{"formula": "(11-20) TiPdGe surface", "sg": "#186", "case": "d_slab = 4.2 Å", "xc": "PBEsol", "computed band gap [eV]": 0.00}
{"formula": "(100) Li2InSbSe4 surface", "sg": "#119", "case": "d_slab = 8.4 Å", "xc": "LDA", "EA [eV]": 4.67}
{"formula": "(100) IrNi3B2 surface", "sg": "#12", "case": "d_slab = 11.3 Å", "xc": "HSE06", "remark": "doubtful: it includes the strain energy of another functional's geometry", "E_surf [J m⁻²]": 2.00}
{"formula": "Ca2YAgSe4", "sg": "#10", "case": "P(Se) center (next to 2 Ag, 3 Ca and 1 Y), sublattice concentration 1/16", "xc": "r2SCAN", "cell spin magnetic moment [Bohr magnetons]": 1, "maximum local spin moment [Bohr magnetons]": 0.267}
{"formula": "(110) ZrWO4 surface", "sg": "#141", "case": "d_slab = 7.0 Å", "xc": "HSE06", "computed band gap [eV]": 0.00}
{"formula": "Ga4BAs4Sb", "sg": "R3m", "case": "(11-20) surface, 5.9 Å film", "xc": "BEEF-vdW", "remark": "doubtful: it includes the strain energy of another functional's geometry", "E_surf [J m⁻²]": 0.40}
{"formula": "Zr4NbZn5", "sg": "#123", "case": "neutral Va(Zn) center (site 1 of 3), 40-site supercell, all Δμ = 0 relative to the elemental phases", "xc": "HSE06", "remark": "doubtful: it includes the strain energy of another functional's geometry", "defect formation energy [eV]": 1.99}
{"formula": "SrAu4Zn6", "sg": "#187", "case": "Cd(Au) center (9-fold site), with 8.33% cadmium", "xc": "PBEsol", "DOS near EF (about ±0.4 eV) [states/eV per atom]": 0.366}
{"formula": "CdGaNO", "sg": "Pca21", "case": "(010) surface, 13.8 Å film", "xc": "HSE06", "EA [eV]": 3.59}
{"formula": "YGa3Al2", "sg": "#164", "xc": "r2SCAN", "ΔEf [eV/atom]": -0.34}
{"formula": "Ga6AlP3As4", "sg": "#8", "case": "Cd(Ga) center (site 3 of 6), sublattice concentration 1/18", "xc": "HSE06", "computed electronic gap between occupied and empty levels [eV]": 0.000}
{"formula": "ordered AlP0.5As0.5", "sg": "#123", "xc": "PBEsol", "C33 [GPa]": 194.3, "C44 [GPa]": 34.44, "Voigt-Reuss-Hill Poisson ratio ν_VRH": 0.295, "polycrystalline P-wave velocity [km s⁻¹]": 6.431, "vt (polycrystal) [km s⁻¹]": 3.466, "Debye temperature from elastic wave velocities [K]": 447.7}